Simulation summary

Q: What does r2SCAN+rVV10 give for AgRuF7 (silver ruthenium fluoride) in #14?
A: The average partial charge on silver by Bader partitioning is 1.34 e, the average partial charge on ruthenium by Bader partitioning is 2.53 e and the average partial charge on fluorine by Bader partitioning is -0.55 e.